formula  space group  functional  calculated bandgap energy [eV]
KCaCl3  Pnma  DD-r2SCANH  9.12
Tl₃NbTe₄  I4̄3m, cubic  HSE06 with spin-orbit coupling  1.54